Calculated properties

- LaPt₂ZnSi (P4/nmm, tetragonal), neutral C in an interstitial position (Cᵢ), 30-atom cell, from the pure elements: vdW-DF3-opt2 (remark: doubtful: it includes the strain energy of another functional's geometry) E_f 1.67 eV
- Sc3Ni7P4 (C2/m), neutral Ni vacancy (site 4 of 4), 28-atom cell, from the pure elements: PET-OMat-S (machine-learned potential) E_f 1.27 eV
- Si₆CGe₅ (C222, orthorhombic), neutral O in an interstitial position (Oᵢ), 24-atom cell, from the pure elements: SCAN (remark: doubtful: it includes the strain energy of another functional's geometry) E_f -2.21 eV
- SrZn₂Al₆ (P4/mmm, tetragonal), neutral Sr vacancy defect (Vac_Sr), 36-atom cell, from the pure elements: HSE06 (remark: doubtful: it includes the strain energy of another functional's geometry) E_f 2.26 eV